Calculations on a (010)-oriented surface of In3GaP2As2 (Cm) (10.4 Å thick film) with DFT-PBE (remark: doubtful: it includes the strain energy of another functional's geometry) yield a surface energy of 0.52 J/m².
With PET-OMAD-S (machine-learned potential), we obtain for a (010)-oriented surface of B27 titanium monosilicide (5.5 Å thick film) a surface energy of 2.13 J/m².
Calculations on a (010)-oriented surface of CdSb4 (P21/c) (12.1 Å thick film) with DFT (LDA) (remark: doubtful: it includes the strain energy of another functional's geometry) yield a surface energy of 0.52 J/m².
With DFT-PBEsol, we obtain for a (100)-oriented surface of NbW2Mo3 (C2/m) (4.7 Å thick film) a surface energy of 4.12 J/m².